MgO (space group Fm-3m), Pt on Mg's site, charge 0, spin 1, about Oh symmetry, nucleus: Mg with 6 O at 2.02 to 2.11 Å, 4.25 Å from the atom with the most spin, mean of 6 alike by r²SCAN on HSE06 geometries (remark: the isotropic part lacks core polarization) -> ²⁵Mg isotropic hyperfine coupling constant -2.39 MHz, axial component b of the ²⁵Mg hyperfine tensor (A_∥ = A_iso + 2b) -0.27 MHz